Computed values

monoclinic ZrO2, silicon-titanium pair (Si_Zr–Ti_Zr), charge +1, spin 1/2, about C1 symmetry, nucleus: O with 3 Zr at 2.03 to 2.21 Å, 2.79 Å from the atom with the most spin by PBEsol on HSE06 geometries (remark: a lower, rearranged state exists) → isotropic hyperfine interaction with the oxygen-17 nucleus -3.52 MHz, ¹⁷O dipolar hyperfine coupling T (A∥ = a_iso + 2T) -5.91 MHz, electric quadrupole interaction constant eQV_zz/h of O-17 -0.50 MHz, ∫(ρ↑ − ρ↓) dV over the atom's Voronoi cell 0.038 electrons
α-Al2O3 in R-3c, Bi on Al's site, charge -1, spin 1/2, about C3 symmetry, nucleus: O with 3 Al at 1.80 to 1.91 Å, 2.6 Å from the atom with the most spin, mean of 3 alike by PBEsol on HSE06 geometries → isotropic hyperfine interaction with the oxygen-17 nucleus -49.8 MHz, ¹⁷O dipolar hyperfine coupling T (A∥ = a_iso + 2T) -7.06 MHz, electric quadrupole interaction constant eQV_zz/h of O-17 2.78 MHz, ∫(ρ↑ − ρ↓) dV over the atom's Voronoi cell 0.060 electrons